DFT results

r²SCAN predicts that a neutral O vacancy in TlSr2ScV2O10 (P-1) has a change in total supercell magnetisation on introducing a vacancy of 0.00 μ_B.
r²SCAN gives a neutral W vacancy defect (Vac$_{\mathrm{W}}$) in scheelite-type barium tungsten oxide (I4$_1$/a) a change in total supercell magnetisation on introducing a vacancy of 0.00 μ_B.
r²SCAN gives a neutral La vacancy defect (Vac$_{\mathrm{La}}$) in CaLa$_2$Mg$_3$Ag$_3$As$_6$ (P31m) a change in total supercell magnetisation on introducing a vacancy of 0.00 μ_B.
r²SCAN gives a neutral Ga vacancy defect (Vac$_{\mathrm{Ga}}$) in WMoGa$_2$B$_2$ (Pmmn) a change in total supercell magnetisation on introducing a vacancy of 0.00 μ_B.
r2SCAN+rVV10 predicts that a neutral Cd vacancy defect (Vac$_{\mathrm{Cd}}$) in Cd$_4$SeS$_3$ (Pmn2$_1$) has a change in total supercell magnetisation on introducing a vacancy of 0.00 μ_B.
r²SCAN gives a neutral Cd vacancy defect (Vac$_{\mathrm{Cd}}$) in CdAlAsTe (Pmn2$_1$) a change in total supercell magnetisation on introducing a vacancy of 1 μ_B.
GGA-PBEsol predicts that a neutral Ca vacancy in CaRh3Zn2 (P6/mmm) has a change in total supercell magnetisation on introducing a vacancy of 0.00 μ_B.
r²SCAN predicts that a neutral In vacancy in Y2InN (Cmcm) has a change in total supercell magnetisation on introducing a vacancy of -0.35 μ_B.
r²SCAN predicts that a neutral Al vacancy in Rh2AlB2 (Cmmm) has a change in total supercell magnetisation on introducing a vacancy of 0.00 μ_B.
r²SCAN predicts that a neutral O vacancy in TaO(AsO4) (C2/c) has a change in total supercell magnetisation on introducing a vacancy of 0.00 μ_B.
r²SCAN gives a neutral Nb vacancy defect (Vac$_{\mathrm{Nb}}$) in Na$_3$Ca$_2$NbO$_6$ (Fddd) a change in total supercell magnetisation on introducing a vacancy of 1 μ_B.
r2SCAN+rVV10 predicts that a neutral Te vacancy in Tm16SbTe26 (C2) (remark: 4f moments left out) has a change in total supercell magnetisation on introducing a vacancy of 0.00 μ_B.
r²SCAN gives a neutral La vacancy defect (Vac$_{\mathrm{La}}$) in LaPt$_2$B (P6$_2$22) a change in total supercell magnetisation on introducing a vacancy of 0.00 μ_B.
r²SCAN gives a neutral O vacancy in Th3Ir3O11 (Pn-3) a change in total supercell magnetisation on introducing a vacancy of -0.04 μ_B.
r²SCAN gives a neutral N vacancy defect (Vac$_{\mathrm{N}}$) in Ca$_5$Al$_2$Si$_2$N$_8$ (Pbcn) a change in total supercell magnetisation on introducing a vacancy of 1 μ_B.
r²SCAN gives a neutral Cu vacancy defect (Vac$_{\mathrm{Cu}}$) in CuIn$_2$PS$_2$ (I$\bar{4}$m2) a change in total supercell magnetisation on introducing a vacancy of 0.00 μ_B.
r²SCAN gives a neutral O vacancy defect (Vac$_{\mathrm{O}}$) in eulytite (bismuth orthosilicate) a change in total supercell magnetisation on introducing a vacancy of 0.00 μ_B.
r2SCAN+U predicts that a neutral O vacancy defect (Va$_{\mathrm{O}}$) in LiMgVO$_4$ (I$\bar{4}$) has a change in total supercell magnetisation on introducing a vacancy of 0.00 μ_B.
r2SCAN+rVV10 gives a neutral Te vacancy in Sr9In2As6Te3 (C2/m) a change in total supercell magnetisation on introducing a vacancy of 0.87 μ_B.
r²SCAN gives a neutral C vacancy defect (Va$_{\mathrm{C}}$) in Ti$_5$V$_4$C$_6$ (C2/m) a change in total supercell magnetisation on introducing a vacancy of 0.00 μ_B.
r²SCAN gives a neutral S vacancy defect (Vac$_{\mathrm{S}}$) in Ca$_8$As$_2$S$_5$ (C2/m) a change in total supercell magnetisation on introducing a vacancy of 0.00 μ_B.
r²SCAN predicts that a neutral H vacancy in LuV31C31H (C2/m) has a change in total supercell magnetisation on introducing a vacancy of 0.00 μ_B.
r²SCAN gives a neutral In vacancy defect (Vac$_{\mathrm{In}}$) in Na$_4$PbMgIn$_2$Se$_2$S$_6$ (P2/m) a change in total supercell magnetisation on introducing a vacancy of 0.00 μ_B.
r²SCAN gives a neutral S vacancy defect (Vac$_{\mathrm{S}}$) in Ra$_4$CuAsS$_3$ (P6$_3$/mmc) a change in total supercell magnetisation on introducing a vacancy of 0.00 μ_B.
r²SCAN gives a neutral N vacancy in CrHf2N4 (Pbam) a change in total supercell magnetisation on introducing a vacancy of 2.97 μ_B.
r²SCAN predicts that a neutral N vacancy defect (Vac$_{\mathrm{N}}$) in CsB$_4$CN$_3$ (P6$_3$/mmc) has a change in total supercell magnetisation on introducing a vacancy of 0.99 μ_B.
r²SCAN gives a neutral Zn vacancy defect (Vac$_{\mathrm{Zn}}$) in Zn$_{24}$Se$_6$S$_{17}$ (Pm) a change in total supercell magnetisation on introducing a vacancy of 0.00 μ_B.
r2SCAN+U gives a neutral O vacancy defect (Vac$_{\mathrm{O}}$) in MnHfO$_3$ (Pba2) a change in total supercell magnetisation on introducing a vacancy of 0.00 μ_B.
r²SCAN predicts that a neutral N vacancy defect (Vac$_{\mathrm{N}}$) in BaZn$_2$B$_3$As$_2$N$_3$ (P321) has a change in total supercell magnetisation on introducing a vacancy of 1 μ_B.
r2SCAN+U gives a neutral O vacancy defect (Vac$_{\mathrm{O}}$) in LiFeAl$_4$O$_8$ (F$\bar{4}$3m) a change in total supercell magnetisation on introducing a vacancy of 0.00 μ_B.
r²SCAN gives a neutral O vacancy defect (Vac$_{\mathrm{O}}$) in Ba$_4$CoTa$_2$NbO$_{12}$ (R$\bar{3}$m) a change in total supercell magnetisation on introducing a vacancy of 0.01 μ_B.
r²SCAN predicts that a neutral N vacancy defect (Vac$_{\mathrm{N}}$) in Ti$_4$ON (I4$_1$md) has a change in total supercell magnetisation on introducing a vacancy of 0.00 μ_B.